Calculated properties

Formula  Symmetry  System  Method  Remark  Result
cesium silver yttrium bromide Cs2AgYBr6  P4/mmm  P4/mmm configuration, 33% heteroatomic pairs  r2SCAN meta-GGA  -  energy relative to the Fm-3m order 52.67 meV/atom
CdTeMoO6  -  nanosheet  DFT (PBEsol)  -  electron affinity 4.81 eV
MnPtNi intermetallic  P3m1  -  DFT (PBEsol)  not the ground state  volume 13.1 Å³ per atom
Ruddlesden-Popper strontium orthotitanate  I4/mmm  +2% (110) biaxial strain  GW (G0W0@PBE)  -  calculated smallest direct gap 3.854 eV